Q: What does r²SCAN+D3(BJ) give for an Al(Zr) center in ordered Zr0.5Ti0.5Se2 (P2/m, #10) (1 in 4)?
A: The ΔE_sub is 2.80 eV.

Task: estimate the BEEF-vdW result for HfPdCu(110) surface (I4mm, #107) (7.1 Å film).
Answer: work function φ 4.39 eV

Q: What does r2SCAN give for ScNi2Ge3(101) surface (I4/mmm, #139) (7.7 Å film)?
A: The work function φ is 4.74 eV.

Q: What does r²SCAN+SOC give for AuCu(110) surface (Pm-3m, #221) (4.3 Å film)?
A: The surface energy is 1.19 J/m2.

Q: What does r2SCAN give for the (110) surface of eta-Mn3N2 (I4/mmm) (5.9 Å film) (remark: not the ground state)?
A: The surface energy is 1.11 J/m2.

Task: estimate the r2SCAN result for a neutral Al-on-Zr antisite (site 2 of 2) in Zr4AlC2Sb (P-6m2) (32-atom cell, from the pure elements).
Answer: ΔEf 2.47 eV

Task: estimate the r2SCAN result for Zr2Co (I4/mcm, #140).
Answer: lattice parameter a 6.295 Å, cell parameter along the c axis 5.569 Å, D_calc 7.266 g/cc, mean NN distance 2.707 Å and average distance between Co and its 10 nearest neighbours 2.723 Å
Experiment gives it a = 6.367, c = 5.513 Å (CuAl2 type).

Q: What does PBEsol give for Ta3In(110) surface (P4/mmm, #123) (9.6 Å film)?
A: The near-Fermi-level density of states (DOS, window half-width ≈ 0.2 eV) is 0.833 states/eV per atom.

Task: estimate the r2SCAN result for an Au(In) center in fluorite-type PtIn2 (1 in 16).
Answer: lattice parameter a 6.390 Å, doped-site bond distance d_avg, averaged over the 4 nearest neighbours 2.809 Å and relative change in volume per atom -0.639 %

Q: What does HSE06 give for the (101) surface of VW4Si3 (I4/mcm) (10.7 Å film)?
A: The work function φ is 4.50 eV.

Q: What does HSE06 give for an Au(Sn) center in Sn2TiO4 (P42/mbc, #135) (1 in 8) (remark: doubtful: it includes the strain energy of another functional's geometry)?
A: The ΔE_sub is 2.49 eV.

Q: What does LDA give for a Si(Ge)^× center in ordered Sn0.25Ge0.125Si0.625 (Cmm2, #35) (32-atom cell)?
A: The calculated largest gap near EF is 0.225 eV and the calculated electronic gap between occupied and empty levels is 0.225 eV.